GaAs in #216, Al_Ga at the Ga core of the 90° Shockley partial dislocation, Burgers vector 1/6⟨112⟩, line along ⟨110⟩, glide plane (111), core structure: glide set, with the double-period reconstruction, one defect per 16.0 Å of line by r²SCAN → shortest interatomic distance from Al in the bulk crystal (charge state 0) 2.45 Å, Löwdin charge of Al in the bulk, charge state 0 0.36 e, defect-induced volume change upon relaxation in the bulk, charge 0 0.3 Å3
Ta in #229, Al solute substituting for Ta at the edge dislocation with Burgers vector 1/2⟨111⟩, dislocation with b = 1/2⟨111⟩ lying along ⟨112⟩ in the (110) slip plane, defect–image distance 8.0 Å along the line by GGA-PBEsol → nearest-neighbor distance of Al in the bulk 2.86 Å, Löwdin partial charge of Al in bulk material -0.57 e